Calculated properties

HSE06 run on Nb2NiSi2 (space group P4/mbm) finished: atomic volume = 14 Å³ per atom
PET-OMAD-S (machine-learned potential) run on BiAuK2 (space group Cmcm, orthorhombic) finished: atomic volume = 34 Å³ per atom